DFT results

Formula, Case, Functional, Result
(0001) surface of ruthenium carrying 1.0 Cl per nm² on the terrace, "etch step *RuO + *Cl → RuOCl(g) (the Ru is an adatom, and takes Cl from the terrace), surface area of 1.01 nm² per cell", r2SCAN+rVV10, interatomic Ru-Cl distance in the activated complex (bond made by the reaction) 3.29 angstrom; length of the shortest of 3 scissile Ru-Cl bonds in the transition-state geometry 3.15 angstrom; Ru–Cl separation at the saddle point (longest of 3 bonds broken in the reaction) 5.29 angstrom; ν_imag of the transition state (lower bound) 101 cm^-1
Cl-terminated α-cristobalite SiO₂(101) (4.9 Cl/nm²), "reaction Ru(tmm)(CO)3 → Ru(tmm)(CO)2* + CO (Ru(tmm)(CO)3 = tricarbonyl(trimethylenemethane)ruthenium), A = 1.63 nm² per cell", r2SCAN+rVV10, Ru–Cl separation at the saddle point for the bond that forms 3.05 angstrom; d_TS(Ru–C) of the bond cleaved in the reaction 3.05 angstrom; lower bound on ν_imag of the transition state 87 cm^-1; zero-point energy of the transition state less that of the separated reactants -0.05 eV